When the (110) L21 Ni₂MnGa surface (terminated by Ni₂MnGa over Ni₂MnGa) is calculated with r2SCAN, the outward relaxation of surface Ni atoms relative to the slab center is -0.13 Å, the outward relaxation of surface Mn atoms relative to the slab center is 0.12 Å and the outward relaxation of surface Ga atoms relative to the slab center is 0.11 Å. We ran r²SCAN+rVV10 on the (110) surface of HgZn3Se4 [Pmn21] (ending in HgSe over ZnSe) and found that its outward relaxation of surface Se atoms relative to the slab center is 0.08 Å and its outward relaxation of surface Hg atoms relative to the slab center is -0.51 Å. When the (110) surface of β-PtO2 [Pnnm] (ending in O over O and 2 Pt) is calculated with r2SCAN, the outward relaxation of surface O atoms relative to the slab center is 0.06 Å. When the (100) Yb₂GeSe₄ surface [P2₁/m] (terminated by Ge (out of YbGe) over 2 Se, Yb (out of YbGe) and Yb) is calculated with r²SCAN+rVV10, the outward relaxation of surface Ge atoms relative to the slab center is 0.03 Å. When the (110) NaCl-type dysprosium antimonide surface (terminated by DySb over DySb) is calculated with r²SCAN+rVV10, the outward relaxation of surface Dy atoms relative to the slab center is -0.21 Å and the outward relaxation of surface Sb atoms relative to the slab center is 0.17 Å. We ran r2SCAN on the (101̄1) ε-tantalum nitride surface [P6̄2m] (terminated by N over Ta) and found that its outward relaxation of surface N atoms relative to the slab center is -0.11 Å. When the (101̄0) NdZnSn surface [P6₃/mmc] (terminated by 0.5 Nd (out of 2 Nd) over Zn (out of ZnSn), Sn (out of ZnSn), 1.5 Nd (out of 2 Nd) and ZnSn) is calculated with r2SCAN, the outward relaxation of surface Nd atoms relative to the slab center is -0.24 Å. When the (111) ordered Mg₀.₅Zn₀.₅Ag surface [Fm3̄m] (terminated by a half-occupied layer of Mg over Ag) is calculated with r2SCAN, the outward relaxation of surface Mg atoms relative to the slab center is -0.19 Å. We ran r2SCAN on the (101) Sc₄Ni₃Zn surface [P4/mmm] (terminated by a half-occupied layer of NiZn over 2 Sc) and found that its outward relaxation of surface Zn atoms relative to the slab center is -0.15 Å and its outward relaxation of surface Ni atoms relative to the slab center is -0.59 Å. When the (101) CaRh₂Si₂ surface [I4/mmm] (terminated by a half-occupied layer of Ca over Rh) is calculated with r2SCAN, the outward relaxation of surface Ca atoms relative to the slab center is -0.13 Å. We ran r²SCAN+rVV10 on the (10-10) surface of BaCa2Sb2 [P-3m1] (ending in half a plane of Ba over CaSb) and found that its outward relaxation of surface Ba atoms relative to the slab center is -0.35 Å. We ran r2SCAN on the (101) tetragonal Heusler Rh₂MnSb surface (terminated by a half-occupied layer of Sb over Rh) and found that its outward relaxation of surface Sb atoms relative to the slab center is -0.04 Å. When the (001) Y₃Ir₂ surface [I4/mcm] (terminated by a half-occupied layer of YIr over 4 Y) is calculated with r2SCAN, the outward relaxation of surface Y atoms relative to the slab center is -0.15 Å and the outward relaxation of surface Ir atoms relative to the slab center is -0.38 Å. We ran r2SCAN on the (110) B₂AsP surface [P4̄m2] (terminated by a half-occupied layer of B over AsP) and found that its outward relaxation of surface B atoms relative to the slab center is -0.50 Å. We ran r2SCAN on the (011̄2) W₆Fe₇ surface [R3̄m] (terminated by W₂Fe₂ over Fe) and found that its outward relaxation of surface W atoms relative to the slab center is -0.28 Å and its outward relaxation of surface Fe atoms relative to the slab center is 0.10 Å. We ran r2SCAN on the (101̄1) CaRu₂O₆ surface [P3̄1m] (terminated by a half-occupied layer of Ca over O) and found that its outward relaxation of surface Ca atoms relative to the slab center is -0.84 Å. When the (101̄0) Zn₂Ni₃O₈ surface [P6₃mc] (terminated by 2 O over Zn₂NiO) is calculated with r²SCAN+U, the outward relaxation of surface O atoms relative to the slab center is 0.01 Å. We ran r2SCAN on the (011̄2) AgMo₆S₈ Chevrel phase surface (terminated by S over S and Mo) and found that its outward relaxation of surface S atoms relative to the slab center is 0.10 Å. We ran r²SCAN+rVV10 on the (010) MgCd₂Se₃ surface [Imm2] (terminated by CdSe over MgSe) and found that its outward relaxation of surface Se atoms relative to the slab center is 0.18 Å and its outward relaxation of surface Cd atoms relative to the slab center is -0.53 Å. We ran r2SCAN on the (110) Bi₂InS₄ surface [Pbam] (terminated by Bi over S) and found that its outward relaxation of surface Bi atoms relative to the slab center is -0.12 Å. We ran r²SCAN+rVV10 on the (112) Sr₅Sb₃F surface [I4/mcm] (terminated by a half-occupied layer of Sr₂F₂ over Sr) and found that its outward relaxation of surface Sr atoms relative to the slab center is -0.35 Å and its outward relaxation of surface F atoms relative to the slab center is -0.22 Å. When the (001) monoclinic Bi₂Te₂O₅(TeO₃)₂ surface (terminated by O over a half-occupied layer of Te₄O₂ and O) is calculated with r2SCAN, the outward relaxation of surface O atoms relative to the slab center is -2.06 Å. We ran r²SCAN+rVV10 on the (100) surface of rock-salt MnTe [Fm-3m] (ending in MnTe over MnTe) and found that its outward relaxation of surface Te atoms relative to the slab center is 0.15 Å and its outward relaxation of surface Mn atoms relative to the slab center is -0.20 Å. When the (100) Zr₂Ni₂Sn surface [P4/mbm] (terminated by Zr over Ni) is calculated with r2SCAN, the outward relaxation of surface Zr atoms relative to the slab center is -0.21 Å.